Calculated properties

With HSE06, we obtain for neutral V_Ta (8-fold site) in Ta₃W₂ [I4/mmm, tetragonal] (25-atom cell, W-rich) (remark: doubtful: it includes the strain energy of another functional's geometry) a formation energy E_f of 5.5 eV. Calculations on a (001)-oriented surface of ZnAs₂ (zinc diarsenide) [P4₃2₁2, tetragonal] (9.7 Å film) with HISS yield a theoretical Eg^dir of 2.401 eV. Measurements on bulk ZnAs2 (P21/c) find a band gap of 0.9 eV (298 K).